DFT results

DFT-HSE06 predicts that Li2 Lu1 O4 Y1 in P21 has a formation energy of -3.02 eV/atom.
DFT-r2SCAN predicts that Ag2 Al1 Cr1 O4 in R-3m has a density ρ of 6.51 g/cc, a formation energy ΔE_cp relative to the most competing phases of 6 meV per atom and a cohesion energy of 4.94 eV/atom.
r²SCAN+rVV10 predicts that At2 Au1 Cl1 in Cm has a density ρ of 7.80 g/cc and a formation energy ΔE_cp relative to the most competing phases of 58 meV per atom.
DFT-r2SCAN gives Ga2 Mn2 Mo1 in I4/mmm a maximum local moment m_max of 3.54 μB, a magnetization of 0.00 T, a Fermi-level spin polarization magnitude of 0.0 % and an E(lowest non-FM order) − E(FM) of -38 meV per magnetic atom.
DFT-r2SCAN gives Cs3CuO3 in P-62m a maximum local moment m_max of 0.76 μB, a magnetization of 0.00 T and an E(lowest non-FM order) − E(FM) of -2 meV per magnetic atom.
DFT-r2SCAN gives Ba2 Mn1 O6 Ta1 in I4/mmm a computed minimum direct energy gap of 1.16 eV.
DFT-HSE06 predicts that Al2 O7 Si2 in C2/m has a computed minimum direct energy gap of 7.30 eV.
DFT-PBE gives Cl1 Cr1 Se1 in Pmmn a maximum local moment m_max of 2.76 μB, a magnetization of 0.46 T and an E(lowest non-FM order) − E(FM) of 0.1 meV per magnetic atom.